Computed values

According to ωB97X, triclinic H2 K1 O6 Rb1 S2 (#1) has a calculated minimum vertical band gap of 11.60 eV.
At the r2SCAN+D3(BJ)-ATM level, monoclinic Cu3 Pd4 Sn2 (#12) (+2% biaxial strain in (100), no Poisson relaxation) shows a near-Fermi-level density of states (DOS, window half-width ≈ 0.2 eV) of 0.278 states/eV per atom, an elastic strain energy of 12.57 meV atom⁻¹ and an average in-plane stress (σxx + σyy)/2 (tensile > 0) of 6.483 GPa.